PET-OMat-S (machine-learned potential) gives the Ir-Al compound Ir2Al9 (P21/c, #14) (-2.4% [001] uniaxial strain) an energy relative to the unstrained cell of 5.258 meV/atom and a uniaxial stress, positive in tension of -4.323 GPa.
PET-OMat-S+D3(BJ) (machine-learned potential) gives ordered WS1.5Te0.5 (Pmc21, #26) (-2.4% [100] uniaxial strain) an energy relative to the unstrained cell of 6.964 meV/atom and a uniaxial stress, positive in tension of -4.834 GPa.
PET-MAD-S 1.6+D3(BJ) (machine-learned potential) gives In3GaTe2S2 (P3m1, #156) (-0.75% (0001) biaxial strain) an energy relative to the unstrained cell of 0.886 meV/atom and a mean in-plane stress, positive in tension of -0.650 GPa.
MACE-MPA-0 (machine-learned potential) gives Pb2TiTaO6 (P4/mmm) (+0.8% uniaxial strain along [110]) an energy relative to the unstrained cell of 0.492 meV/atom and a uniaxial stress, positive in tension of 1.484 GPa.
PET-MAD-S 1.6 (machine-learned potential) gives the hafnium titanium niobium nitride HfTiNb2N4 (Pmm2, #25) (+1.5% (001) biaxial strain) an energy relative to the unstrained cell of 6.491 meV/atom and a mean in-plane stress, positive in tension of 6.276 GPa.
PET-MAD-S 1.6 (machine-learned potential) gives ordered Mg0.5Zn0.5O (P3m1, #156) (+1% (0001) biaxial strain) an energy relative to the unstrained cell of 1.482 meV/atom and a mean in-plane stress, positive in tension of 1.961 GPa.
PBE predicts that RbSrLaTeO6 (F-43m) (+1.6% biaxial strain in the (111) plane, other dimensions held) (remark: doubtful: the cells may differ in a second way, such as a distortion that only some of them made, so their differences needn't come from the stated change) has an energy relative to the unstrained cell of 1.305 meV/atom and a mean in-plane stress, positive in tension of 2.508 GPa.
PET-MAD-S 1.6 (machine-learned potential) gives IrNi3GeSi3 (Pm, #6) (+0.75% (001) biaxial strain) an energy relative to the unstrained cell of 1.160 meV/atom and a mean in-plane stress, positive in tension of 1.884 GPa.
MACE-MPA-0 (machine-learned potential) gives TaNb3AsP3 (Pmm2, #25) (+1.5% [100] uniaxial strain) an energy relative to the unstrained cell of 3.002 meV/atom and a uniaxial stress, positive in tension of 3.972 GPa.
PBEsol predicts that PdNi3Ge2Si2 (Pm) (+3% uniaxial strain along [001], other dimensions held) has an energy relative to the unstrained cell of 7.079 meV/atom and a uniaxial stress, positive in tension of 5.602 GPa.
MACE-MPA-0+D3(BJ) (machine-learned potential) gives brucite-type H2CdO2 (+0.5% (0001) biaxial strain) an energy relative to the unstrained cell of 0.225 meV/atom and a mean in-plane stress, positive in tension of 0.711 GPa.
PBEsol gives the copper gallium scandium oxide Cu2GaScO4 (P-3m1, #164) (under +1.8% shear between [11-20] and [0001]) an energy relative to the unstrained cell of 0.270 meV/atom and a shear stress of 0.401 GPa.
LDA predicts that GaAlNP (Pmm2, #25) (+1% [100] uniaxial strain) (remark: doubtful: it includes the strain energy of another functional's geometry) has an energy relative to the unstrained cell of 3.781 meV/atom.
SevenNet-l3i5+D3(BJ) (machine-learned potential) predicts that the magnesium oxide MgO (P42/mnm, #136) (under uniaxial strain of +2% in the [001] direction, other dimensions fixed) has an energy relative to the unstrained cell of 3.111 meV/atom and a uniaxial stress, positive in tension of 3.957 GPa.
SevenNet-l3i5 (machine-learned potential) gives Cd4ZnSeS4 (Cm, #8) (+1.2% [010] uniaxial strain) an energy relative to the unstrained cell of 0.522 meV/atom and a uniaxial stress, positive in tension of 0.547 GPa.
PET-OMat-S (machine-learned potential) gives the hafnium zirconium nitride Hf5ZrN6 (P2/m, #10) (+2% (001) biaxial strain) an energy relative to the unstrained cell of 11.45 meV/atom and a mean in-plane stress, positive in tension of 7.779 GPa.